r2SCAN meta-GGA gives the (110) facet of Fe$_2$MnAl [I4/mmm, no. 139] a specific surface energy of 2.10 J m-2.
HSE06 hybrid DFT gives BaZr$_2$O$_5$ [Pnma, no. 62] a calculated E$_g$ (direct) of 5.77 eV, a crystal density of 5.35 g cm⁻³ and a signed distance to the hull of all other phases (positive above) of 68 meV atom⁻¹.
r2SCAN, of the electrons alone, at long wavelengths gives SrZrTeO6 [P312] a linear birefringence of 0.231 and an index of refraction of 1.845.
r2SCAN meta-GGA predicts that Co$_4$Ga$_3$Ge [Im$\bar{3}$m, no. 229] (without spin polarization) has a crystal density of 9.31 g cm⁻³, a cohesive energy of the solid of 3.98 eV atom⁻¹ and a total density of states (TDOS) at E$_F$ of 1.216 per eV per atom.
B3LYP gives La$_7$YAg$_8$O$_{16}$ [R$\bar{3}$m, no. 166] a net spin moment of 0.00 μB/atom.
r2SCAN+rVV10 gives KSbS$_2$ [C2/c, no. 15] a crystal density of 3.26 g cm⁻³, a signed distance to the hull of all other phases (positive above) of -24 meV atom⁻¹ and a cohesive energy of the solid of 3.32 eV atom⁻¹. Experimentally, it has a density of 3.26 g/cm³ (monoclinic, X-ray density).
r2SCAN+rVV10 gives the (101) surface of Ba3PdSb2 [Pnma] a work function Φ of 2.20 eV.
HSE06 hybrid DFT gives BaAu$_2$As$_4$ [Fddd, no. 70] a calculated E$_g$ (direct) of 0.90 eV and a calculated E$_g$^SOC of 0.62 eV.
r2SCAN+rVV10 gives the (011) facet of La$_2$Ni$_2$Ir [Immm, no. 71] (without spin polarization) a specific surface energy of 1.35 J m-2.
r2SCAN+U predicts that Sc$_2$V$_2$O$_7$ [C2/m, no. 12] has a volume per atom of 12.7 Å3/atom.
r2SCAN+rVV10 gives BaMgSi [Pnma, no. 62] a crystal density of 3.83 g cm⁻³, a signed distance to the hull of all other phases (positive above) of 50 meV atom⁻¹ and a cohesive energy of the solid of 3.39 eV atom⁻¹. Measurements on BaMgSi (anti-PbFCl type, P4/nmm) find a density of 3.76 g/cm³ (from cell volume, X-ray).
HSE06 hybrid DFT gives Mg$_2$InTaO$_6$ [R3, no. 146] a formation energy from the elements of -2.59 eV atom⁻¹.
r2SCAN meta-GGA gives MgIn2GeO6 [R3] a calculated E$_g$ (direct) of 2.78 eV.
r2SCAN meta-GGA predicts that the (301) facet of Zr$_2$AuBe$_2$ [P4/mbm, no. 127] has a work function Φ of 3.88 eV.
vdW-DF3-opt2 gives Sb$_2$Se$_2$S [R$\bar{3}$m, no. 166] a crystal density of 5.55 g cm⁻³ and a signed distance to the hull of all other phases (positive above) of -2 meV atom⁻¹.
G₀W₀@r2SCAN predicts that ordered Sr$_{0.25}$Ca$_{0.75}$O [Pm$\bar{3}$m, no. 221] (start: r²SCAN) has a smallest vertical quasi-particle gap at the G₀W₀ level with an r²SCAN reference of 6.09 eV and a smallest vertical gap minus band gap by single-shot GW on r2SCAN orbitals of 0.00 eV.